First-principles data

r2SCAN+rVV10 predicts that the (100) surface plane of LaGaOSe2 in Pca21 (remark: about 1.1 eV more on a face of like energy) has a semilocal ionisation potential IP = E_vac − E_V of 4.89 eV and an electron affinity (semilocal DFT) of 2.96 eV.

r2SCAN+rVV10 gives the (11-20) surface of MgZrO3 in R-3 a semilocal ionisation potential IP = E_vac − E_V of 7.66 eV and an electron affinity (semilocal DFT) of 2.59 eV.

r2SCAN+rVV10 gives the (10-10) surface of Na3Ca3AlSb4 in P63mc (atoms: as cut, against: water) a semilocal ionisation potential IP = E_vac − E_V of 2.23 eV and an electron affinity (semilocal DFT) of 1.63 eV.

r2SCAN+rVV10 predicts that the (011) surface plane of CuCdAlS3 in C2221 has a semilocal ionisation potential IP = E_vac − E_V of 5.52 eV and an electron affinity (semilocal DFT) of 4.00 eV.

r2SCAN+rVV10 predicts that the (100) surface plane of CdGaON in Pca21 has a semilocal ionisation potential IP = E_vac − E_V of 5.75 eV and an electron affinity (semilocal DFT) of 4.89 eV.

DFT (r2SCAN) gives the (110) surface plane of triclinic CaGe2O5 a semilocal ionisation potential IP = E_vac − E_V of 7.20 eV and an electron affinity (semilocal DFT) of 3.73 eV.

r2SCAN+rVV10 predicts that the (001) surface plane of Pb2IBrF2 in P4/nmm has a semilocal ionisation potential IP = E_vac − E_V of 6.70 eV and an electron affinity (semilocal DFT) of 4.38 eV.

r2SCAN+rVV10 predicts that the (110) surface of chalcopyrite AgGaSe2 in I-42d has a semilocal ionisation potential IP = E_vac − E_V of 5.64 eV and an electron affinity (semilocal DFT) of 4.71 eV.

r2SCAN+rVV10 predicts that the (001) surface plane of δ′-SrSiO3 in P21/c has a semilocal ionisation potential IP = E_vac − E_V of 6.74 eV and an electron affinity (semilocal DFT) of 1.27 eV.

r2SCAN+rVV10 predicts that the (011) surface plane of CaBi2Ta2O9 in Cmc21 (remark: about 0.3 eV more on a face of like energy) has a semilocal ionisation potential IP = E_vac − E_V of 6.65 eV and an electron affinity (semilocal DFT) of 3.21 eV.

r2SCAN+rVV10 predicts that the (100) surface plane of CsYZnTe3 in Cmcm (atoms: as cut) (remark: a learned potential puts a cut that couldn't be used 0.06 J/m² lower) has a semilocal ionisation potential IP = E_vac − E_V of 4.40 eV and an electron affinity (semilocal DFT) of 2.79 eV.

r2SCAN+rVV10 predicts that the (102) surface of Ga4GeSb2Te in I-4 (against: water) has a semilocal ionisation potential IP = E_vac − E_V of 4.68 eV and an electron affinity (semilocal DFT) of 3.97 eV.

r2SCAN+rVV10 gives the (110) surface plane of Cd4Te3Se in I-42m a semilocal ionisation potential IP = E_vac − E_V of 5.62 eV and an electron affinity (semilocal DFT) of 4.54 eV.

r2SCAN+rVV10 predicts that the (111) surface plane of AcH3 in Fm-3m (against: InP) has a semilocal ionisation potential IP = E_vac − E_V of 3.19 eV and an electron affinity (semilocal DFT) of 2.15 eV.

DFT (r2SCAN) predicts that the (100) surface of Al8SiO14 in Pmc21 (atoms: as cut) (remark: a learned potential puts a cut that couldn't be used 0.58 J/m² lower) has a semilocal ionisation potential IP = E_vac − E_V of 5.85 eV and an electron affinity (semilocal DFT) of 1.81 eV.

r2SCAN+rVV10 gives the (120) surface plane of Mg4CdTe5 in I-4 (against: water) a semilocal ionisation potential IP = E_vac − E_V of 6.04 eV and an electron affinity (semilocal DFT) of 3.37 eV.